Calculated properties

r2SCAN gives a (100) slab of CdS₂SeZn₂ in I4̄m2 (d_slab = 4.0 Å) a γ_surf of 0.38 J/m^2. SevenNet-l3i5 (machine-learned potential) predicts that Ni₃Pd₂ in I4/mmm (remark: doubtful: it relaxed to a cell whose proportions differ from the given one's by over 8%) has a compression modulus of 179 GPa.